1. tantalum(V) nitride [No. 63], F at the N position, 8f Wyckoff site, 3 Ta neighbours, mean distance 2.01 Å: DD-RSH-CAM distance from the F atom to its nearest neighbour, Ta (charge +2) 2.15 Å, displacement of the F atom from the lattice site (charge +2) 0.06 Å
2. B-Ta2O5 [C2/c], interstitial F: DD-RSH-CAM (remark: the guest may have taken a host atom's site) distance from the F atom to its nearest neighbour, Ta (charge +3) 1.96 Å, distance from the F atom to its nearest neighbour, Ta (charge +2) 1.94 Å, distance from the F atom to its nearest neighbour, Ta (charge +1) 1.96 Å